{"formula": "Cs₂RuF₂I₂Br₂", "sg": "Fmmm", "xc": "r²SCAN", "largest local spin magnetic moment μ_spin [μ_B]": 1.654}
{"formula": "CrSeI", "sg": "Pmmn", "case": "atomically thin sheet, layer count 3", "xc": "HSEsol", "largest local spin magnetic moment μ_spin [μ_B]": 3.140}